Calculated properties

1. La₂Y₂In₂O in I4/mmm, #139, on the lattice of La2Sc2In2O: GGA-PBEsol (remark: doubtful: the average over energy may be far from the value at the Fermi level itself, and can even change the other way) density of states within about 0.2 eV of the Fermi energy 0.699 states/eV per atom
2. Ga₆As₅Sb in P3m1, #156: GFN1-xTB (tight binding) (remark: without LO-TO splitting) highest-frequency Γ mode without LO–TO splitting 246 cm⁻¹
3. Na₅LiSbAs in R3m, #160: HSE06 E_form -0.46 eV per atom
4. CoCu3Ni3 in Imm2: HISS net magnetic moment μ 0.66 Bohr magnetons per atom
5. Y₆AsP₄Bi in C2/m, #12, +1.6% uniaxial strain along [001], other dimensions held: LDA density of states within about 0.4 eV of the Fermi energy 0.158 states/eV per atom
6. Cr₂GaC MAX phase in P6₃/mmc, #194: SevenNet-0 (machine-learned potential) E_form -0.25 eV per atom
7. Al₃N₂As in I4̄m2, #119, +1.5% biaxial strain in the (001) plane: GGA-PBEsol volume 13.7 Å³/atom
8. C₂₈F₁₄S₂ in P1̄, #2: HSE06+D3 volume 12.6 Å³/atom